{"formula": "ZnTi₃N₂ (20-21)", "sg": "P6₃/mmc", "xc": "r2SCAN", "γ_surf [J/m^2]": 1.85}
{"formula": "Nb3Al2O", "sg": "P4132", "xc": "r2SCAN", "average volume per atom [Å3/atom]": 14.5}
{"formula": "LiZnVO4", "sg": "R3", "xc": "r2SCAN+U", "rigidity modulus [GPa]": 24, "E [GPa]": 65}
{"formula": "La₅Ge₄ (031)", "sg": "Pnma", "xc": "r2SCAN+rVV10", "γ_surf [J/m^2]": 1.14}
{"formula": "Y₂CuGeBi (0001)", "sg": "P6₃/mmc", "xc": "r2SCAN", "electron work function [eV]": 4.54}
{"formula": "W₂Ni₃Si Laves phase (0001)", "xc": "r2SCAN", "γ_surf [J/m^2]": 3.06}
{"formula": "AgW₇Se₁₆", "sg": "Cm", "xc": "r2SCAN+rVV10", "rigidity modulus [GPa]": 24, "E [GPa]": 62}
{"formula": "ordered Cd₀.₇₅Zn₀.₂₅S", "sg": "Pmn2₁", "xc": "HSE06", "average volume per atom [Å3/atom]": 24.0}
{"formula": "SmPd3S4", "sg": "Pm-3n", "xc": "r2SCAN", "average volume per atom [Å3/atom]": 18.9}
{"formula": "MgHgSi2As4", "sg": "I-42m", "xc": "r2SCAN+rVV10", "density [g cm⁻³]": 5.16, "energy above the lowest-energy combination of other phases [meV atom⁻¹]": 103, "atomization energy per atom [eV atom⁻¹]": 3.20}
{"formula": "Cu2CdSnTeSe3", "sg": "Cm", "xc": "r2SCAN", "theoretical bandgap [eV]": 0.00}
{"formula": "SrN2", "sg": "I4/mmm", "xc": "r2SCAN", "elongation of the equilibrium crystal habit": 1.36, "equilibrium crystal shape (ECS) flatness": 1, "fraction of the Wulff shape covered by the predominant {hkl} family [%]": 73, "Wulff-averaged surface energy [J/m^2]": 0.50, "formation energy of a 5 nm nanoparticle [eV atom⁻¹]": -0.582}